Within r2SCAN meta-GGA, a (10-10) slab of hexagonal silver(I) fluoride (AgF) in P6_3/mmc, #194 (5.3-Å-thick slab) (remark: doubtful: the cell's symmetry or starting geometry may have kept it from a lower structure) is found to have an ionization energy of 5.8 eV.